First-principles data

Calculations on Sc4ZrCd5 [P4/mmm] with MACE-MPA-0 (machine-learned potential) yield an elastic stiffness constant C44 of 60.52 GPa, a Hill-averaged Poisson ratio of 0.305, a polycrystalline P-wave velocity of 4.288 km s⁻¹, an isotropic aggregate V_S of 2.273 km s⁻¹ and a Debye temperature (elastic) of 269.0 K.
With DFT (r2SCAN), we obtain for Pd3In [Pm-3m] an elastic stiffness constant C44 of 69.44 GPa, a Hill-averaged Poisson ratio of 0.377, a polycrystalline P-wave velocity of 4.423 km s⁻¹, an isotropic aggregate V_S of 1.965 km s⁻¹ and a Debye temperature (elastic) of 261.6 K.
Calculations on Zr3Au5 [P4/mmm] with PET-OMat-S (machine-learned potential) yield an elastic stiffness constant C44 of 48.23 GPa and a Hill-averaged Poisson ratio of 0.400.
With MACE-MPA-0 (machine-learned potential), we obtain for SrTlO6Br [P312] (cell parameters taken from SrTlO6I) an elastic stiffness constant C44 of 21.61 GPa, a Hill-averaged Poisson ratio of 0.308, a polycrystalline P-wave velocity of 4.241 km s⁻¹, an isotropic aggregate V_S of 2.233 km s⁻¹ and a Debye temperature (elastic) of 294.0 K.
With MACE-MPA-0 (machine-learned potential), we obtain for Ti2Nb2Ge3 [R-3m] (remark: doubtful: it relaxed to a cell whose proportions differ from the given one's by over 8%) an elastic stiffness constant C44 of 83.39 GPa, a Hill-averaged Poisson ratio of 0.381, a polycrystalline P-wave velocity of 4.798 km s⁻¹, an isotropic aggregate V_S of 2.107 km s⁻¹ and a Debye temperature (elastic) of 271.0 K.
Calculations on CrPt9Cu2 [P4/mmm] with DFT (r2SCAN) (remark: doubtful) yield an elastic stiffness constant C44 of 103.5 GPa, a Hill-averaged Poisson ratio of 0.346, a polycrystalline P-wave velocity of 4.375 km s⁻¹, an isotropic aggregate V_S of 2.124 km s⁻¹ and a Debye temperature (elastic) of 291.1 K.
With DFT (PBEsol), we obtain for Pb3HgTe4 [P4/mmm] an elastic stiffness constant C44 of 9.16 GPa, a Hill-averaged Poisson ratio of 0.324, a polycrystalline P-wave velocity of 2.844 km s⁻¹, an isotropic aggregate V_S of 1.450 km s⁻¹ and a Debye temperature (elastic) of 152.5 K.
With AM05, we obtain for LiYRhSb [F-43m] an elastic stiffness constant C44 of 69.45 GPa, a Hill-averaged Poisson ratio of 0.273, a polycrystalline P-wave velocity of 4.912 km s⁻¹, an isotropic aggregate V_S of 2.745 km s⁻¹ and a Debye temperature (elastic) of 349.2 K.
With PET-OMat-S (machine-learned potential), we obtain for Ba2Zn7Tl [P-4m2] an elastic stiffness constant C44 of 18.97 GPa, a Hill-averaged Poisson ratio of 0.363, a polycrystalline P-wave velocity of 2.775 km s⁻¹, an isotropic aggregate V_S of 1.285 km s⁻¹ and a Debye temperature (elastic) of 149.2 K.
With SG4, we obtain for VMo3 [Fm-3m] an elastic stiffness constant C44 of 92.65 GPa, a Hill-averaged Poisson ratio of 0.312, a polycrystalline P-wave velocity of 6.591 km s⁻¹, an isotropic aggregate V_S of 3.448 km s⁻¹ and a Debye temperature (elastic) of 468.2 K.
Calculations on ordered CuGa0.5Al0.5O2 [P-3m1] with SevenNet-l3i5 (machine-learned potential) yield an elastic stiffness constant C44 of 32.47 GPa, a Hill-averaged Poisson ratio of 0.327, a polycrystalline P-wave velocity of 6.707 km s⁻¹, an isotropic aggregate V_S of 3.399 km s⁻¹ and a Debye temperature (elastic) of 513.6 K.
With MACE-MPA-0 (machine-learned potential), we obtain for BaTaIrO6 [P312] an elastic stiffness constant C44 of 29.55 GPa, a Hill-averaged Poisson ratio of 0.333, a polycrystalline P-wave velocity of 4.239 km s⁻¹, an isotropic aggregate V_S of 2.120 km s⁻¹ and a Debye temperature (elastic) of 280.2 K.
With PET-MAD-S 1.6+D3(BJ) (machine-learned potential), we obtain for CdHg2Zn2Se5 [R3m] (R3m order with 12% unlike pairs) an elastic stiffness constant C44 of 15.93 GPa, a largest normal-mode wavenumber at the simulation cell's Brillouin-zone center of 229.9 cm-1, an energy relative to the R3m ordering with 0% unlike pairs of -0.258 meV/atom, a Hill-averaged Poisson ratio of 0.349, a polycrystalline P-wave velocity of 3.431 km s⁻¹ and an isotropic aggregate V_S of 1.650 km s⁻¹.
Calculations on ReCr8 [I4/mmm] with PET-OMat-S (machine-learned potential) yield an elastic stiffness constant C44 of 106.9 GPa, a Hill-averaged Poisson ratio of 0.265, a polycrystalline P-wave velocity of 6.452 km s⁻¹, an isotropic aggregate V_S of 3.647 km s⁻¹ and a Debye temperature (elastic) of 527.0 K.
With DFT (PBEsol), we obtain for RuCuP [F-43m] an elastic stiffness constant C44 of 68.55 GPa, a Hill-averaged Poisson ratio of 0.357, a polycrystalline P-wave velocity of 6.061 km s⁻¹, an isotropic aggregate V_S of 2.854 km s⁻¹ and a Debye temperature (elastic) of 403.6 K.
With Stillinger-Weber (force field), we obtain for ordered Hg0.8Cd0.2Se0.4Te0.6 [R3m] an elastic stiffness constant C44 of 15.49 GPa, a Hill-averaged Poisson ratio of 0.333, a polycrystalline P-wave velocity of 2.990 km s⁻¹, an isotropic aggregate V_S of 1.497 km s⁻¹ and a Debye temperature (elastic) of 158.6 K.
With PET-OMat-S (machine-learned potential), we obtain for potassium ytterbium diselenide [P6_3/mmc] an elastic stiffness constant C44 of 21.32 GPa, a Hill-averaged Poisson ratio of 0.234, a polycrystalline P-wave velocity of 3.583 km s⁻¹, an isotropic aggregate V_S of 2.111 km s⁻¹ and a Debye temperature (elastic) of 227.6 K.
Calculations on U2PN2 [I4/mmm] with MACE-MPA-0 (machine-learned potential) yield an elastic stiffness constant C44 of 4.81 GPa and a Hill-averaged Poisson ratio of 0.390.
Calculations on Zn4MnSe4Te [I-4] (on the lattice of Cd4MnSe4Te) with hybrid DFT (HSE06) yield an elastic stiffness constant C44 of 24.22 GPa, a maximum site-projected spin moment of 4.699 μB, a Hill-averaged Poisson ratio of 0.167, a polycrystalline P-wave velocity of 3.485 km s⁻¹, an isotropic aggregate V_S of 2.204 km s⁻¹ and a Debye temperature (elastic) of 233.7 K.
With PET-OMat-S (machine-learned potential), we obtain for Mo6AlSi [P4/mmm] (cell parameters taken from Fe6AlSi) an elastic stiffness constant C44 of 150.5 GPa and a Hill-averaged Poisson ratio of 0.449.
With MACE-MPA-0 (machine-learned potential), we obtain for Ni2CuAl3 [P3m1] an elastic stiffness constant C44 of 48.51 GPa, a Hill-averaged Poisson ratio of 0.333, a polycrystalline P-wave velocity of 5.734 km s⁻¹, an isotropic aggregate V_S of 2.869 km s⁻¹ and a Debye temperature (elastic) of 406.2 K.
With DFT (PBEsol), we obtain for KGaSe2 [I-42d] an elastic stiffness constant C44 of 13.02 GPa.
Calculations on MnFeIr2Co2Ga2 [P-4m2] with PET-OMat-S (machine-learned potential) yield an elastic stiffness constant C44 of 114.7 GPa, a Hill-averaged Poisson ratio of 0.336, a polycrystalline P-wave velocity of 4.837 km s⁻¹, an isotropic aggregate V_S of 2.406 km s⁻¹ and a Debye temperature (elastic) of 342.0 K.
With MACE-MPA-0 (machine-learned potential), we obtain for Ga4B3P7 [R3] an elastic stiffness constant C44 of 42.51 GPa, a Hill-averaged Poisson ratio of 0.279, an empirically estimated Vickers hardness of 7.175 GPa, a polycrystalline P-wave velocity of 6.364 km s⁻¹, an isotropic aggregate V_S of 3.525 km s⁻¹ and a Debye temperature (elastic) of 460.3 K.
With rigid-ion Morse (force field), we obtain for ScCr2AlO6 [R3] an elastic stiffness constant C44 of 119.9 GPa, a Hill-averaged Poisson ratio of 0.295, a polycrystalline P-wave velocity of 9.290 km s⁻¹, an isotropic aggregate V_S of 5.007 km s⁻¹ and a Debye temperature (elastic) of 773.9 K.
With SevenNet-0 (machine-learned potential), we obtain for potassium tetrahydridozincate [I4/mmm] an elastic stiffness constant C44 of 19.40 GPa, a Hill-averaged Poisson ratio of 0.259, a polycrystalline P-wave velocity of 4.394 km s⁻¹, an isotropic aggregate V_S of 2.507 km s⁻¹ and a Debye temperature (elastic) of 339.6 K.
With PBEsol+D3(BJ), we obtain for K3SeF [Pm-3m] an elastic stiffness constant C44 of 13.57 GPa, a Hill-averaged Poisson ratio of 0.241, a polycrystalline P-wave velocity of 4.298 km s⁻¹, an isotropic aggregate V_S of 2.510 km s⁻¹ and a Debye temperature (elastic) of 285.4 K.
Calculations on Li2SrCrO4 [I-42m] with DFT (PBEsol) yield an elastic stiffness constant C44 of 34.86 GPa, a maximum site-projected spin moment of 1.549 μB, a Hill-averaged Poisson ratio of 0.304, a polycrystalline P-wave velocity of 6.024 km s⁻¹, an isotropic aggregate V_S of 3.198 km s⁻¹ and a Debye temperature (elastic) of 470.9 K.
With PET-MAD-S 1.6 (machine-learned potential), we obtain for InMoIr2 [P4/mmm] an elastic stiffness constant C44 of 90.97 GPa, a Hill-averaged Poisson ratio of 0.289, a polycrystalline P-wave velocity of 4.695 km s⁻¹, an isotropic aggregate V_S of 2.558 km s⁻¹ and a Debye temperature (elastic) of 338.1 K.
Calculations on Au2BiSe [R-3m] with PET-OMAD-S (machine-learned potential) yield an elastic stiffness constant C44 of 41.94 GPa, a Hill-averaged Poisson ratio of 0.404, a polycrystalline P-wave velocity of 3.000 km s⁻¹, an isotropic aggregate V_S of 1.203 km s⁻¹ and a Debye temperature (elastic) of 143.9 K.
Calculations on BeMnO2 [I-42d] with DFT (r2SCAN) (remark: not the ground state) yield an elastic stiffness constant C44 of 103.7 GPa, a maximum site-projected spin moment of 4.457 μB, a Hill-averaged Poisson ratio of 0.328, a polycrystalline P-wave velocity of 7.764 km s⁻¹, an isotropic aggregate V_S of 3.932 km s⁻¹ and a Debye temperature (elastic) of 617.4 K.
Calculations on MnCo2Ga3 [P4/mmm] with hybrid DFT (HSE06) (remark: doubtful) yield an elastic stiffness constant C44 of 75.55 GPa, a Hill-averaged Poisson ratio of 0.264, a polycrystalline P-wave velocity of 4.978 km s⁻¹, an isotropic aggregate V_S of 2.818 km s⁻¹ and a Debye temperature (elastic) of 393.4 K.